Computed values

crystal  symmetry  system  functional  remark  energy of formation [eV]
orthorhombic BaSi  Pnma  neutral Si vacancy, 32-atom cell, Si-rich  DFT-HSE06  doubtful: it includes the strain energy of another functional's geometry  1.66
monoclinic Sn₂Ti₅  C2/m  neutral Ti vacancy (site 3 of 3), 28-atom cell, Sn-rich  DFT-r2SCAN  -  1.50
Au4In3Sn2Sb  P3m1  neutral Sn vacancy (4-fold site), 30-atom cell, from the pure elements  MS-B86bl  doubtful: it includes the strain energy of another functional's geometry  0.90
tetragonal MgNiSi  P4/nmm  neutral interstitial Mg, 48-atom cell, from the pure elements  DFT-PBEsol  doubtful: a label or description may not fit the structure that was computed  1.11
monoclinic S₃SeSnZr  Cm  neutral Zr vacancy, 36-atom cell, from the pure elements  r²SCAN+D3(BJ)  -  7.32
rhombohedral Fe₃Ni₄Pt  R3̄m  neutral Ni on the Fe site, 32-atom cell, from the pure elements  DFT-r2SCAN  -  -0.07
tetragonal As₂Ba₂MnO₂Zn₂  I4/mmm  neutral Ba on the Mn site, 36-atom cell, from the pure elements  DFT (LDA)  doubtful: it includes the strain energy of another functional's geometry  -2.05
trigonal Ba₃O₉PbTi₂  P3̄m1  neutral interstitial Pb, 30-atom cell, from the pure elements  SOGGA  doubtful: it includes the strain energy of another functional's geometry  5.15
Ca3Ni2Zn2Sb4  P-3m1  neutral Zn-on-Ca antisite (9-fold site), 33-atom cell, from the pure elements  DFT-HSE06  doubtful: it includes the strain energy of another functional's geometry  2.59
Hf2ZrTaS8  P2/m  neutral S vacancy (site 3 of 4), 24-atom cell, from the pure elements  HSE06+D3(BJ)  doubtful: it includes the strain energy of another functional's geometry  4.81
monoclinic S₂Se₆TaW₃  Pm  neutral Se on the W site (site 2 of 3), 24-atom cell, from the pure elements  DFT-r2SCAN  doubtful: it includes the strain energy of another functional's geometry  4.03
trigonal C₂HfNZr₂  P3m1  neutral C vacancy (next to 3 Hf and 3 Zr), 24-atom cell, from the pure elements  DFT-PBEsol  -  1.74
hexagonal Al₃Hf₂Ni  P6₃/mmc  neutral Al on the Ni site, 36-atom cell, from the pure elements  DFT-r2SCAN  -  0.34
tetragonal CuNi₂Ti  P4/mmm  neutral Ti on the Ni site, 32-atom cell, from the pure elements  AM05  doubtful: it includes the strain energy of another functional's geometry  1.27
Ni3Cu3Al2  R3m  neutral Al-on-Cu antisite (next to 4 Al, 1 Cu and 3 Ni), 32-atom cell, from the pure elements  DFT-r2SCAN  -  -0.32
rhombohedral Pd₃Se₈  R3̄  neutral O interstitial, 44-atom cell, from the pure elements  MS1  doubtful: it includes the strain energy of another functional's geometry  -0.08
tetragonal Ga₂MnPd₃  P4/mmm  neutral Mn on the Ga site, 24-atom cell, from the pure elements  DFT-r2SCAN  -  -0.05
monoclinic Na₅O₆Pu  C2/m  neutral O vacancy (site 1 of 2), 36-atom cell, from the pure elements  DFT-PBEsol  -  3.47
V3Ir  Fm-3m  neutral V vacancy (next to 8 V), 32-atom cell, V-rich  DFT-r2SCAN  -  1.83
monoclinic AlAsIn₃N₃  Pm  neutral In on the As site, 32-atom cell, from the pure elements  DFT-r2SCAN  -  -0.67
monoclinic CaSc₄Se₅  C2/m  neutral Se vacancy (next to 6 Sc), 30-atom cell, from the pure elements  DFT-r2SCAN  doubtful: it includes the strain energy of another functional's geometry  4.16
tetragonal Au₄GaSr₂Zn₃  P4̄m2  neutral Zn on the Au site (site 1 of 3), 30-atom cell, from the pure elements  DFT-r2SCAN  -  0.72
tetragonal CN₂NbZr₂  I4/mmm  neutral Nb vacancy, 30-atom cell, from the pure elements  DFT-HSE06  doubtful: it includes the strain energy of another functional's geometry  3.42
trigonal SSe₂Sr₃  P3̄m1  neutral interstitial S, 24-atom cell, from the pure elements  SCAN  doubtful: it includes the strain energy of another functional's geometry  1.36
tetragonal CsNa₂SbSe₄  I4̄2m  neutral Sb on the Na site, 32-atom cell, from the pure elements  DFT (LDA)  doubtful: it includes the strain energy of another functional's geometry  2.80
trigonal Si₅Sn  P3m1  neutral Sn vacancy (site 1 of 2), 36-atom cell, Sn-rich  DFT-r2SCAN  -  1.88
cubic Cu₄RhTa  F4̄3m  neutral Cu on the Ta site, 24-atom cell, from the pure elements  DFT-HSE06  doubtful: it includes the strain energy of another functional's geometry  1.84
monoclinic HfSeTe  Cm  neutral Hf vacancy (next to 4 Se and 2 Te), 27-atom cell, from the pure elements  HSE06+D3(BJ)  doubtful: it includes the strain energy of another functional's geometry  7.07
Hf6TiC5N2  Cm  neutral Hf vacancy (site 6 of 6), 42-atom cell, from the pure elements  r²SCAN+SOC  doubtful: it includes the strain energy of another functional's geometry  6.47
tetragonal Al₁₀Cu₄Ru  I4/mmm  neutral Al vacancy (site 2 of 3), 30-atom cell, from the pure elements  DFT-PBEsol  -  2.15
monoclinic Al₄As₃Ga₂P₃  Pm  neutral Ga on the Al site (site 1 of 4), 24-atom cell, from the pure elements  DFT (LDA)  -  0.40
monoclinic Cu₄Pd  C2/m  neutral B interstitial, 30-atom cell, Pd-rich  optPBE-vdW  doubtful: it includes the strain energy of another functional's geometry  1.89